First-principles data

r²SCAN run on bixbyite indium(III) oxide (space group Ia-3), F-Ge pair (F_i–Ge_In), charge state 0, at the In site with 6 O neighbors at 2.18 Å finished: Bader charge of In (one atom 4.3 Å from the defect's centre) = 1.98 e, Bader charge of In (one atom 5.6 Å from the defect's centre) = 1.94 e
RPBE ΔSCF on r²SCAN+rVV10 geometries run on Si-terminated bare CoSi2(111) surface (outermost trilayer Si-Co-Si), O atom (bonded to C and Si, and to Si of the surface; one of 3 alike) of intact adsorbed Si(OEt)4, coverage = 0.91/nm2 (remark: not checked against measurements) finished: core-level O 1s binding-energy shift (relative to O bonded to C and Si in gaseous Si(OEt)4, after adding the adsorbate-free surface's work function) = 0.23 eV
r²SCAN+rVV10 run on hydroxyl-covered (0001) face of alpha-Al2O3 bearing 15.3 bridged OH groups per square nanometre, F atom (bonded to Ge; accepting an H bond from O; one of 4 alike) of intact adsorbed GeF4, coverage = 0.73/nm2 finished: bond length F-Ge = 1.74 Å, hydrogen-bond length from H to its acceptor (accepted from O) = 2.20 Å, height above the adsorbate-free surface's top heavy atom = 2.6 Å
harmonic transition-state theory on rev-vdW-DF2 run on HCO* → CH* + O* on Ru/Si-terminated RuSi(110) with the CsCl structure (remark: this method missed its lab check on barriers) finished: log10 of the forward rate constant in s⁻¹ (200 °C) = 2.2, log10 of the forward rate constant in s⁻¹ (300 °C) = 4.0, log10 of the forward rate constant in s⁻¹ (400 °C) = 5.3, log10 of the backward rate constant in s⁻¹ (300 °C, per site at unit coverages) = 0.9
RPBE ΔSCF on r²SCAN+rVV10 geometries run on Ru(0001)-(2×2) with 0.25 ML of O in hcp sites, O atom (bonded to H and C, and to Ru of the surface; donating an H bond to O) of intact adsorbed iPrOH, coverage = 0.99/nm2 (remark: not checked against measurements) finished: core-level O 1s binding-energy shift (relative to O bonded to H and C in gaseous iPrOH, after adding the adsorbate-free surface's work function) = -0.48 eV
PBE0-D3(BJ)//ωB97X-D3(BJ) run on splitting of a free GeBr2I2 molecule into neutral GeBrI2 and Br fragments (remark: not checked against measurements) finished: bond dissociation energy at 0 K = 2.93 eV
r²SCAN-D4//ωB97X-D3(BJ) run on gaseous MoO(OH)2, name: dihydroxooxomolybdenum (remark: not checked against measurements) finished: anion vertical detachment energy = 1.32 eV
r²SCAN run on Ga-Zn-O in the amorphous phase (Ga:Zn at. ratio 1:1), O atom (bonded to 1 Ga and 2 Zn; 2.84 Å from the defect) at an O vacancy holding one H (charge -1; as H on metal; the missing O was bonded to 3 Ga; nearest metals Ga at 1.8 Å, Ga at 1.9 Å, Ga at 2.3 Å, Zn at 3.1 Å and Zn at 3.2 Å) (remark: such values missed their lab check; a learned potential made the glass; metals trap two of the electrons, and in HSE06 such forms are almost never as stable as charge +1) finished: quadrupole coupling C_Q of ¹⁷O = 4.30 MHz, field-gradient asymmetry η = 0.82
rev-vdW-DF2 run on bilayer of α-In2Se3-type In2S3 (fourfold side down) on α-In2Se3-type In2S3 (fourfold side up) sliding from AcBbA BcCaB to AcBbA CaAbC stacking, sites labeled bottom to top, uppercase for anions and lowercase for cations (remark: not checked against measurements; a layer's own planes slip at some shifts, so it may keep its form only by symmetry; sensitive to the choice of valence shells; a change to the β form may be easier than sliding) finished: sliding barrier = 20.11 meV per unit cell, sliding barrier per area = 1.534 meV/Å²
harmonic transition-state theory on optB88-vdW//rev-vdW-DF2 run on elementary step CHCCHCC* → CHCC* + CHC* on CoAl(110) with mixed Al/Co termination (remark: the same calculation in rev-vdW-DF2 missed its lab check on barriers) finished: log10 of the forward rate constant in s⁻¹ (200 °C) = -3.7, log10 of the forward rate constant in s⁻¹ (300 °C) = -0.7, log10 of the forward rate constant in s⁻¹ (400 °C) = 1.4, log10 of the backward rate constant in s⁻¹ (300 °C, per site at unit coverages) = 5.4
PBE0-D4//rev-vdW-DF2 run on solid Ti2(C6H15NSi)2(NMe2)4 (C6H15NSi has SMILES CC[Si]([N-2])(CC)CC), molecular crystal, space group P21/c, 2 formula units per primitive cell (remark: the same calculation in rev-vdW-DF2 missed its lab check on differences between like compounds; melting and decomposition are ignored; this method overstates metal-organics' vapor pressures, on average over tenfold) finished: log10 of the vapor pressure in Pa (25 °C) = -3.7, log10 of the vapor pressure in Pa (200 °C) = 4.0, log10 of the vapor pressure in Pa (250 °C) = 5.2, log10 of the vapor pressure in Pa (300 °C) = 6.2, sublimation temperature at a vapor pressure of 1 Torr = 413 K
LDA run on wurtzite ZnO alloyed with Ca at 8.33% of the cation sites, (0001) epitaxial film, 0% biaxial strain, alloy modeled by one Zn44Ca4O48 SQS (remark: not checked against measurements) finished: lattice constant a = 3.231 Å, lattice constant c = 5.165 Å